{"compound": "gold", "system": "C_i migration, path: the lowest for long-range travel", "method": "RPBE", "Em [eV]": 0.52}
{"compound": "Ti2CN", "space_group": "No. 141", "system": "migration of the Sc_Ti–V_Ti pair, an ordered alloy", "method": "optB86b-vdW on r²SCAN geometries", "remark": "not checked against measurements; activation energies built on it missed their lab check", "migration barrier in all three dimensions [eV]": 4.51, "highest transition-state energy among the impurity hops, referenced to the ground-state impurity–vacancy complex [eV]": 4.36}
{"compound": "dimolybdenum carbide", "space_group": "No. 60", "system": "Ta_i migration, axes a < c < b", "method": "optB86b-vdW on r²SCAN geometries", "remark": "not checked against measurements", "migration barrier in all three dimensions [eV]": 1.79, "solution energy at the highest saddle point, relative to bulk Ta [eV]": 6.65, "energy cost of the true interstitial over the most stable form, where it replaces a host atom on its site [eV]": 0.81, "diffusion barrier between interstitial sites, excluding paths that rest on a host atom's site [eV]": 1.02}
{"compound": "nickel monoaluminide", "space_group": "No. 221", "system": "Ir diffusion by exchange with a vacancy, on Ni's site, paired with a vacancy of Ni", "method": "RPBE on r²SCAN geometries", "remark": "not checked against measurements; activation energies built on it missed their lab check", "migration barrier in all three dimensions [eV]": 3.14, "highest transition-state energy among the impurity hops, referenced to the ground-state impurity–vacancy complex [eV]": 3.14}
{"compound": "tungsten carbide", "space_group": "No. 187", "system": "Rh_i migration", "method": "DFT-r2SCAN", "remark": "not checked against measurements", "in-plane migration barrier, (001) plane [eV]": 1.25, "upper bound on the 3D migration barrier [eV]": 3.69, "solution energy at the highest saddle point, relative to bulk Rh [eV]": 11.93}
{"compound": "titanium silicon carbide", "space_group": "No. 194", "system": "interstitial vanadium diffusion", "method": "DFT-r2SCAN", "remark": "not checked against measurements", "in-plane migration barrier, (001) plane [eV]": 0.88, "solution energy at the highest saddle point, relative to bulk V [eV]": 2.76}
{"compound": "diffusion of the pair of substitutional S and a vacancy on Si sites along the (131) twin boundary in C54 TiSi2", "system": "with a the shortest axis and c the longest", "method": "DFT-r2SCAN", "remark": "not checked against measurements", "migration energy barrier in the [10-1] direction [eV]": 2.13, "migration activation energy in-plane, at right angles to [10-1] [eV]": 2.30, "migration barrier along the easiest direction, referenced to bulk [eV]": 1.24, "migration barrier in the easiest direction minus the bulk's, plus the segregation energy [eV]": -0.27}
{"compound": "Pd2Si", "space_group": "P-62m", "system": "Mo migration by the vacancy mechanism, on Pd's site, paired with a vacancy of Pd", "method": "RPBE on r²SCAN geometries", "remark": "not checked against measurements; activation energies built on it missed their lab check", "diffusion barrier along [001] [eV]": 1.32, "upper bound on the 3D migration barrier [eV]": 1.54, "highest transition-state energy among the impurity hops, referenced to the ground-state impurity–vacancy complex [eV]": 1.32}
{"compound": "Ti5Si3", "space_group": "P63/mcm", "system": "Fe migration by the interstitial mechanism", "method": "optB86b-vdW on r²SCAN geometries", "remark": "not checked against measurements", "diffusion barrier along [001] [eV]": 0.30, "migration barrier in all three dimensions [eV]": 2.14, "solution energy at the highest saddle point, relative to bulk Fe [eV]": 1.09}
{"compound": "hafnium", "space_group": "No. 194", "system": "Sn diffusion by exchange with a vacancy, on Hf's site, paired with a vacancy of Hf", "method": "PBEsol on r²SCAN geometries", "remark": "not checked against measurements", "in-plane migration barrier, (001) plane [eV]": 0.93, "upper bound on the 3D migration barrier [eV]": 1.07, "highest transition-state energy among the impurity hops, referenced to the ground-state impurity–vacancy complex [eV]": 0.86, "impurity–vacancy binding energy (positive if attractive) [eV]": 0.12}
{"compound": "diffusion of the interstitial H along the coincidence interface of NiAl(110) with Ru(0001)", "system": "matched at 8:15 surface cells, rotated by 30°, Ru strained by -0.2% and -2.2%", "method": "DFT-r2SCAN", "remark": "this method missed its lab check; an idealized interface", "migration energy barrier in the [001] direction [eV]": 0.48, "migration energy barrier in the [1-10] direction [eV]": 0.38, "migration barrier along the easiest direction, referenced to bulk [eV]": -0.18, "migration barrier in the easiest direction minus the bulk's, plus the segregation energy [eV]": -0.78}
{"compound": "titanium monosilicide", "space_group": "No. 62", "system": "Ga_i migration, axes b < c < a", "method": "PBEsol on r²SCAN geometries", "remark": "not checked against measurements", "diffusion barrier along [010] [eV]": 2.00, "migration barrier in all three dimensions [eV]": 2.15, "solution energy at the highest saddle point, relative to bulk Ga [eV]": 5.99, "energy cost of the true interstitial over the most stable form, where it replaces a host atom on its site [eV]": 0.20, "diffusion barrier between interstitial sites, excluding paths that rest on a host atom's site [eV]": 1.81}